Crystal & Space group & Functional & Shear modulus G [GPa] & Modulus of elasticity [GPa] & Poisson's ratio σ & Calculated density [g cm⁻³] & Bulk modulus −V(∂P/∂V) [GPa] & Universal anisotropy factor AU \\
\hline
trigonal BaSr2Te3 & P-3m1, trigonal & r²SCAN+rVV10 & 21.4 & 53.4 & 0.25 & 4.93 & 35.1 & 1.2 \\